Calculated properties

We ran DD-PBE0 on HSE06 geometries on the Be_{Si}–P_{C} complex in 4H-silicon carbide [No. 186] (4H polytype, charge 0, spin 1/2, on the hexagonal site of Si and the quasi-cubic site of C, about C1 symmetry, nucleus: Si with 4 C at 1.86 to 1.90 Å, 4.56 Å from the atom with the most spin) and found that its spin density integrated over the atom's Voronoi cell is 0.014 electrons.
When the N_{O}–Li_{i} complex in monoclinic hafnium dioxide [No. 14] (charge +1, spin 1/2, on the O site with 3 Hf at a mean 2.08 Å, about C1 symmetry, nucleus: Hf with 6 O at 2.05 to 2.24 Å and 1 N at 2.14 Å, 2.14 Å from the atom with the most spin) is calculated with DD-PBE0 on HSE06 geometries (remark: this charge is never the stable one), the spin density integrated over the atom's Voronoi cell is 0.004 electrons.
When the Au_{Si}–Cr_{i} complex in diamond cubic silicon (charge -1, spin 2, about Cs symmetry, nucleus: Si with 4 Si at 2.32 to 2.42 Å and 1 Cr at 2.51 Å, 2.51 Å from the atom with the most spin) is calculated with DD-PBE0 on HSE06 geometries (remark: sensitive to the k-mesh), the spin density integrated over the atom's Voronoi cell is 0.093 electrons.